Nb<sub>2</sub>Mg<sub>2</sub>Se<sub>7</sub> (#12) by HISS+SOC → electron effective mass 0.40 electron masses
Cs2SF4Cl2 (I4/m) by AM05 (remark: doubtful) → electron effective mass 2.46 electron masses
In<sub>4</sub>AlGa<sub>2</sub>P<sub>7</sub> (#44) by r2SCAN meta-GGA → electron effective mass 0.11 electron masses
BiLuAg<sub>2</sub>Te<sub>4</sub> (#10) by HLE16 → electron effective mass 0.19 electron masses
ZnMg<sub>3</sub>Cd<sub>2</sub>S<sub>6</sub> (#1) by r2SCAN meta-GGA → electron effective mass 0.24 electron masses
Ta<sub>2</sub>AlScO<sub>8</sub> (#65) by DFT (PBEsol) (remark: doubtful) → electron effective mass 1.00 electron masses
MgSnN<sub>2</sub> (magnesium tin nitride) (#141) by DFT (PBEsol) (remark: doubtful) → electron effective mass 0.18 electron masses
Zr<sub>2</sub>HfSr<sub>2</sub>O<sub>8</sub> (#12) by r2SCAN meta-GGA → electron effective mass 1.52 electron masses
WBi<sub>6</sub>O<sub>12</sub> (#148) by DFT-LDA → electron effective mass 0.79 electron masses
Cs<sub>2</sub>TaOBr<sub>4</sub>Cl (I4mm, #107) by DFT-LDA → electron effective mass 0.82 electron masses
LiZrRhSn (F-43m) by WC → electron effective mass 2.64 electron masses
SnNi<sub>4</sub>SiO<sub>8</sub> (#216) by DFT (PBEsol) → electron effective mass 0.65 electron masses
RbCsGe<sub>2</sub>F<sub>6</sub> (#6) by r²SCAN+D3(BJ)-ATM+SOC (remark: doubtful) → electron effective mass 2.74 electron masses
HfLaSbO<sub>6</sub> (#149) by mTASK → electron effective mass 0.79 electron masses
ordered CdS<sub>0.25</sub>Se<sub>0.25</sub>Te<sub>0.5</sub> (I-42m, #121) by DFT (PBEsol) → electron effective mass 0.05 electron masses
PbIrHfLi (#216) by r2SCAN meta-GGA → electron effective mass 0.26 electron masses
CdSbP (C2) by r2SCAN meta-GGA → electron effective mass 0.23 electron masses
Mg<sub>3</sub>BeTeS<sub>3</sub> (#160) by PBEsol+D3(BJ) → electron effective mass 0.31 electron masses
WMoSc<sub>4</sub>N<sub>8</sub> (#22) by MS-B86bl → electron effective mass 0.40 electron masses
Ga<sub>2</sub>InLuN<sub>4</sub> (#82) by optB88-vdW → electron effective mass 0.18 electron masses
AlGeP (#156) by LAK → electron effective mass 0.39 electron masses
B5As2P3 (R3m) by r2SCAN meta-GGA → electron effective mass 0.31 electron masses
SnAlKO<sub>4</sub> (#82) by DFT-LDA (remark: doubtful: it relaxed to a cell whose proportions differ from the given one's by over 8%) → electron effective mass 0.49 electron masses
CdZnMgSe<sub>2</sub>Te (#8) by DFT (PBEsol) → electron effective mass 0.09 electron masses